{"formula": "TlSeO₂F", "sg": "P2₁/m, no. 11", "xc": "mBJ", "direction-averaged hole mass m_h (harmonic mean) [mₑ]": 2.071}
{"formula": "Na₂H₂Te", "sg": "C2/c, no. 15", "xc": "HLE17", "remark": "doubtful", "direction-averaged hole mass m_h (harmonic mean) [mₑ]": 1.502}
{"formula": "Mg3MoN4", "sg": "Pmn21", "case": "+0.75% biaxial strain in the (010) plane", "xc": "hybrid DFT (HSE06)", "remark": "doubtful", "direction-averaged hole mass m_h (harmonic mean) [mₑ]": 1.594}
{"formula": "Cd₃Zn₃S₅Se", "sg": "P1, no. 1", "xc": "DFT (PBEsol)", "direction-averaged hole mass m_h (harmonic mean) [mₑ]": 0.350}
{"formula": "C18H14O2S2", "sg": "P-1", "case": "at 2 GPa", "xc": "rVV10", "direction-averaged hole mass m_h (harmonic mean) [mₑ]": 1.323}
{"formula": "C₂H₉N₄O₄P", "sg": "Cc, no. 9", "case": "at 2 GPa", "xc": "rVV10", "remark": "doubtful", "direction-averaged hole mass m_h (harmonic mean) [mₑ]": 4.231}
{"formula": "WTiRb₂N₄", "sg": "I-4, no. 82", "xc": "MS-PBEl", "direction-averaged hole mass m_h (harmonic mean) [mₑ]": 0.692}
{"formula": "B7NP6", "sg": "I-4m2", "case": "-1.5% biaxial strain in the (001) plane", "xc": "DFT (PBEsol)", "direction-averaged hole mass m_h (harmonic mean) [mₑ]": 0.304, "strain energy [meV per atom]": 6.453, "average in-plane stress (tensile positive) [GPa]": -6.455}
{"formula": "CO₂-III", "sg": "Cmce, no. 64", "case": "at 1 GPa", "xc": "rVV10", "direction-averaged hole mass m_h (harmonic mean) [mₑ]": 2.523}
{"formula": "In₂MgSe₂Te₂", "sg": "C2, no. 5", "case": "(001) biaxial strain, ε = -3.6%", "xc": "DFT (r2SCAN)", "direction-averaged hole mass m_h (harmonic mean) [mₑ]": 0.281, "strain energy [meV per atom]": 17.49, "average in-plane stress (tensile positive) [GPa]": -2.435}
{"formula": "CaCdPH", "sg": "P63mc", "xc": "DFT (PBEsol)", "direction-averaged hole mass m_h (harmonic mean) [mₑ]": 0.573}
{"formula": "C₆H₆S₆", "sg": "P2₁/c, no. 14", "case": "at 3 GPa", "xc": "TASK", "direction-averaged hole mass m_h (harmonic mean) [mₑ]": 4.002}
{"formula": "C4H5N2O3P", "sg": "P21/c", "case": "at 1 GPa", "xc": "DFT (LDA)", "remark": "doubtful", "direction-averaged hole mass m_h (harmonic mean) [mₑ]": 2.322}
{"formula": "C3H6CrN2O6", "sg": "P21/m", "xc": "hybrid DFT (HSE06)", "remark": "doubtful", "direction-averaged hole mass m_h (harmonic mean) [mₑ]": 4.756}
{"formula": "Ag₂PbGeO₄", "sg": "I222, no. 23", "case": "at 8 GPa", "xc": "SCAN", "direction-averaged hole mass m_h (harmonic mean) [mₑ]": 0.830}
{"formula": "Tl₂SeCl₄Br₂", "sg": "I4/mmm, no. 139", "case": "(001) biaxial strain, ε = -1.5%", "xc": "DFT (PBEsol)", "remark": "doubtful", "direction-averaged hole mass m_h (harmonic mean) [mₑ]": 1.030}